wolframite-type ScTaO₄, point defect Br_{O} (next to 2 Sc and 1 Ta), substitution level 1/16 | CAM-B3LYP (remark: doubtful: differences from other cells or methods may come from unequal k-meshes, smearings or other settings) | largest local spin magnetic moment μ_spin 0.399 μB